amorphous Hf75Sr25 oxide was studied in r2SCAN+rVV10 (remark: a learned potential made the glass), where its ion-clamped dielectric constant equals 3.98 and its static relative permittivity equals 17.0.